compound, symmetry, case, functional, remark, result
"slab model of the tetragonal ZrO2 (101) surface (P42/nmc, free-standing, 6 cation layers)", -, "indexed on a 3.6 × 3.6 × 5.2 Å cell, bare, doped with 1 N for O and 1 F for O per 45 Å² cell, dopants in the second cation layer", PBEsol on r²SCAN+rVV10 geometries, not checked against measurements, solution energy of N taking up HF and NH3 and giving off H2O 1.583 eV per N; change in the vacuum level difference across the slab relative to the undoped slab (surface closer to the dopants minus surface farther away) -0.53 eV
HfZrO4, "Pc, No. 7", "Al–Ti complex (Al_{Hf}–Ti_{Hf}), an ordered alloy, in its lowest form at each charge", HSE06, the pair may not be bound; not checked against measurements, "(-3/-2) level relative to the valence band maximum 5.23 eV; dε(-2/-3)/dP, referenced to the VBM 21 meV/GPa; pressure coefficient of the (-2/-3) transition level relative to the conduction band, as depth below the CBM -10 meV/GPa"
"gallium zinc oxide (amorphous, 2 Ga per 1 Zn)", -, "Ga atom (bonded to 4 O; 3.69 Å from the defect) at interstitial H (charge -1; as H on metal; nearest metals Ga at 1.6 Å, Zn at 1.8 Å, Ga at 2.9 Å, Ga at 3.2 Å and Zn at 3.2 Å)", LAK on r²SCAN geometries, such values missed their lab check; a learned potential made the glass; usually not the lowest form at this charge, ⁷¹Ga QCC (C_Q) 15.4 MHz
non-crystalline In–Ga–Zn oxide with [In]:[Ga]:[Zn] = 1:3:6, -, "O atom (neighbours Ga at 1.84 Å (which has 3 O), Zn at 1.94 Å (4 O), In at 2.08 Å (5 O); 2.92 Å from the defect) at an O vacancy holding one H (charge 0; as H on metal; the missing O was bonded to 2 Ga and 1 Zn; nearest metals Ga at 1.7 Å, Zn at 2.0 Å, Ga at 2.3 Å, Zn at 3.2 Å and Ga at 3.3 Å)", r2SCAN, not checked against measurements; a learned potential made the glass; this form is never the stable one in HSE06, isotropic hyperfine interaction constant of the ¹⁷O nucleus -34.8 MHz; principal ¹⁷O hyperfine coupling constant of smallest magnitude -17.1 MHz; intermediate-magnitude ¹⁷O A-tensor principal component -17.6 MHz; largest-magnitude ¹⁷O A-tensor principal component -69.8 MHz
bare (0001) surface of α-Al2O3, -, "etch step CF3I(g) → CF3 (on 1 O) + I (on 1 Al), with the surface's O-Al and O-Al formed (CF3I breaking its C-I bond), 1.37 nm² cell", r²SCAN+rVV10, the saddle may be that of another motion; so low a frequency is only rough, transition-state imaginary frequency ν‡ (lower limit) 125 cm-1
the reaction Ru(Me-amd)2(CO)2* + O* → Ru(Me-amd)2(CO)* + CO2* on Ru(0001) precovered with 7.5 O per nm², -, "1.59 nm² cell, Me-amd: N,N'-dimethylacetamidinate", rev-vdW-DF2, "this method missed its lab check on clean surfaces' barriers; the barrier may be far too high, as the path may not begin at the reactant's lowest pose; the barrier may be too low, as DFT didn't follow the whole path; DFT didn't follow the whole path", activation barrier from reactants adsorbed at infinite separation 1.89 eV
bare hexagonal La2O3(0001), -, "recoil ejection of O from the surface, kick along the outward normal to the O atom, which has 3 O-La bonds to the surface and is outermost, 1.20 nm² cell at 0 K, one trajectory after a recoil of 10.56 eV", r²SCAN molecular dynamics, -, outward normal displacement of O at t = 4.83 fs 0.54 Å; outward normal displacement of O at t = 9.97 fs 1.07 Å; outward normal displacement of O at t = 14.81 fs 1.52 Å; outward normal displacement of O at t = 21.71 fs 2.05 Å; outward normal displacement of O at t = 30.02 fs 2.58 Å; outward normal displacement of O at t = 37.79 fs 3.03 Å
trigonal W2C, "P-31m, No. 162", F at a vacancy trap on the W sublattice, RPBE on rescaled r²SCAN geometries, not checked against measurements, log10 of the vacancy-to-host-atom ratio at which half of the fluorine is trapped at 100 °C -26.7; log10 of the vacancy-to-host-atom ratio at which half of the fluorine is trapped at 400 °C -14.8; log10 of the vacancy-to-host-atom ratio at which half of the fluorine is trapped at 800 °C -9.3
bare Cu(111), -, "one impact of a neutral 50 eV Ar atom, incident at 30° from the normal, on a line that passes 0.44 Å from Cu at the top and 1.77 Å from Cu at the top, slab at 0 K", r²SCAN+rVV10 on r²SCAN geometries, "not checked against measurements; one trajectory, not a mean", reaction energy for initial slab + free projectile → relaxed slab + outgoing species at rest 1.91 eV
"gallium zinc oxide (amorphous, 1 Ga per 1 Zn)", -, "Ga atom (bonded to 4 O; 3.35 Å from the defect) at an O vacancy holding two H (charge 0; as two H on metals; the missing O was bonded to 2 Ga and 1 Zn; nearest metals Ga at 1.8 Å, Zn at 2.0 Å, Zn at 3.0 Å, Zn at 3.1 Å and Ga at 3.2 Å)", r2SCAN, such values missed their lab check; a learned potential made the glass; includes a lasting rearrangement of the glass, ⁷¹Ga QCC (C_Q) -18.1 MHz; quadrupolar asymmetry 0.84
4H-SiC, P63mc, "Mg on Si's site next to interstitial H, in its lowest form at each charge", DD-r²SCAN, not checked against measurements, "defect relaxation volume for q = 0 9.9 Å³; slope of the defect formation energy versus biaxial strain in the (001) plane (tensile positive) for charge state 0 -272 meV/%; minimum ∂E_form/∂ε over orientations, uniaxial tension along [100] with lateral relaxation, charge state 0 -141 meV/%; strain sensitivity of the defect formation energy under [100] uniaxial tensile stress, signed maximum over orientations (q = 0) -86 meV/%"
Al2O3 on Al0.25Ga0.75N(0001), -, added O atom (bonded to 3 Ga at 1.91 to 1.93 Å; 1.2 Å into the Al0.25Ga0.75N from the interface at the N face (000-1) of Al0.25Ga0.75N) at an N dangling bond (backed by three Ga) with O in place of the N (charge 0; 1.2 Å into the Al0.25Ga0.75N from the interface at the N face (000-1) of Al0.25Ga0.75N) in a stack, r²SCAN ΔSCF on HSE06 geometries, atoms' shifts narrowly missed their lab check; one small model of the interface; the glass has partly ordered; includes this model's interface dipole, O 1s binding energy shift relative to the average inside the defect-free amorphous Al2O3 -0.08 eV